Calculated properties

Crystal  Symmetry  Case  Functional  Remark  Gap between the layers (at 0% shear strain) [Å]  Gap between the layers (at 1.4% shear strain) [Å]  Gap between the layers (at 3.5% shear strain) [Å]  Gap between the layers (at 5.2% shear strain) [Å]  Gap between the layers (at 6.1% shear strain) [Å]  Gap between the layers (at 7% shear strain) [Å]
SnS2  P-3m1  1T, shear along [1-100] on (0001), with the other stress components fully relaxed  r2SCAN+rVV10  the indices depend on the axes' setting, which may be turned 180° about c from the usual one  3.029  3.031  3.043  3.059  3.069  3.079